formula	system	theory	remark	result
previously adsorbate-free (110) face of rutile-structure GeO2 in which 2 fluorine atoms take the place of each of 8.4 oxygen atoms per nm²	reaction O(surface) + 2 HF(g) → 2 F(surface) + H2O(g), A = 1.07 nm² per surface cell	RPBE//r2SCAN+rVV10	not checked against measurements; sensitive to the slab's thickness	ΔEr averaged over coverage from 0 to this value -0.56 eV; incremental reaction energy, averaged from 5.6 per nm² up to this coverage -0.52 eV
tetragonal SrTiO3(001) with a TiO2 top layer, initially bare, after 14.9 HCl per nm² are adsorbed	reaction HCl(g) → HCl(surface, split or whole), A = 1.21 nm² per surface cell	RPBE//r2SCAN+rVV10	not checked against measurements; a rebuilt layer, which a real surface needn't reach	ΔEr averaged over coverage from 0 to this value -0.65 eV; incremental reaction energy, averaged from 9.9 per nm² up to this coverage -0.38 eV
S-covered Ge(100) at 0.8 S atoms/nm², starting from the clean p(2×2) buckled-dimer surface	reaction 1/2 S2(g) → S(surface), A = 1.28 nm² per surface cell	rev-vdW-DF2//r2SCAN+rVV10	r2SCAN+rVV10 missed its lab check on metals	ΔEr averaged over coverage from 0 to this value -1.41 eV
initially bare CoSi2(111), ending in a Si-Co-Si trilayer, after adsorbing 16.4 Cl per nm²	reaction 1/2 Cl2(g) → Cl(surface), 1.10 nm² cell	rev-vdW-DF2//r2SCAN+rVV10	not checked against measurements; a rebuilt layer, which a real surface needn't reach; r2SCAN+rVV10's magnetism here may be an artefact	ΔEr averaged over coverage from 0 to this value -1.53 eV; incremental reaction energy, averaged from 12.8 per nm² up to this coverage -0.91 eV
Si(111) with each top Si singly capped by OH, 5.2 OH per nm² of which are replaced by Cl	reaction OH(surface) + HCl(g) → Cl(surface) + H2O(g), A = 1.15 nm² per surface cell	RPBE//r2SCAN+rVV10	r2SCAN+rVV10 missed its lab check on metals	ΔEr averaged over coverage from 0 to this value -0.11 eV; incremental reaction energy, averaged from 2.6 per nm² up to this coverage -0.07 eV
Au(100) + 3.0 I/nm² (adsorbed on the bare surface)	reaction I(g) → I(surface), A = 1.34 nm² per surface cell	RPBE//r2SCAN+rVV10	r2SCAN+rVV10 missed its lab check	ΔEr averaged over coverage from 0 to this value -1.72 eV
Co(0001) + 4.8 H/nm² (adsorbed on the bare surface)	reaction H(g) → H(surface), A = 0.63 nm² per surface cell	RPBE//r2SCAN+rVV10	r2SCAN+rVV10 missed its lab check	ΔEr averaged over coverage from 0 to this value -2.66 eV
initially bare W(110), after adsorbing 4.7 S per nm²	reaction H2S(g) → S(surface) + H2(g), 0.85 nm² cell	r2SCAN+rVV10	this method missed its lab check	ΔEr averaged over coverage from 0 to this value -3.25 eV
rearranged form of fluorinated monoclinic HfO2(-111), with F, after adsorbing 0.8 HF per nm²	reaction HF(g) → HF(surface, split or whole), 1.31 nm² cell	HSE06//r2SCAN+rVV10	not checked against measurements; a rebuilt layer, which a real surface needn't reach	ΔEr averaged over coverage from 0 to this value -0.90 eV
initially bare rutile SnO2(110), after replacing 3.1 O per nm² by S	reaction O(surface) + H2S(g) → S(surface) + H2O(g), A = 1.29 nm² per surface cell	(RPA+rSE)@PBEsol//r2SCAN+rVV10	not checked against measurements; sensitive to the slab's thickness	ΔEr averaged over coverage from 0 to this value -0.30 eV
diamond(100)-(2×1), with one H on each dimer atom, after replacing 7.9 H per nm² by Br	reaction H(surface) + 1/2 Br2(g) → Br(surface) + 1/2 H2(g), A = 1.01 nm² per surface cell	r2SCAN+rVV10	this method missed its lab check on metals	ΔEr averaged over coverage from 0 to this value 0.26 eV
Cl adsorbed on clean GaAs(110), coverage 3.0 nm⁻²	reaction HCl(g) → Cl(surface) + 1/2 H2(g), A = 1.35 nm² per surface cell	r2SCAN+rVV10	this method missed its lab check on metals; a rebuilt layer, which a real surface needn't reach	ΔEr averaged over coverage from 0 to this value -1.08 eV
initially bare cubic TaN(100), after replacing 7.8 N per nm² by 2 O each	reaction N(surface) + 2 H2O(g) → 2 O(surface) + NH3(g) + 1/2 H2(g), A = 0.77 nm² per surface cell	RPBE//r2SCAN+rVV10	not checked against measurements; a rebuilt layer, which a real surface needn't reach; r2SCAN+rVV10's magnetism here may be an artefact; the slab may be too thin; the starting surface has a lower form	ΔEr averaged over coverage from 0 to this value -2.51 eV; incremental reaction energy, averaged from 5.2 per nm² up to this coverage -1.62 eV
Br adsorbed on clean ZrN(100), coverage 7.2 nm⁻²	reaction 1/2 Br2(g) → Br(surface), A = 0.84 nm² per surface cell	RPBE//r2SCAN+rVV10	not checked against measurements	ΔEr averaged over coverage from 0 to this value -1.89 eV; incremental reaction energy, averaged from 4.8 per nm² up to this coverage -1.16 eV
C54-type TiSi2(001), clean and reconstructed, after F adsorption at 11.5 nm⁻²	reaction F(g) → F(surface), A = 1.57 nm² per surface cell	RPBE//r2SCAN+rVV10	not checked against measurements; a rebuilt layer, which a real surface needn't reach	ΔEr averaged over coverage from 0 to this value -4.82 eV
Br adsorbed on clean InP(110), coverage 5.4 nm⁻²	reaction 1/2 Br2(g) → Br(surface), A = 1.47 nm² per surface cell	RPA@PBEsol//r2SCAN+rVV10	r2SCAN+rVV10 missed its lab check on metals; a rebuilt layer, which a real surface needn't reach	ΔEr averaged over coverage from 0 to this value -1.57 eV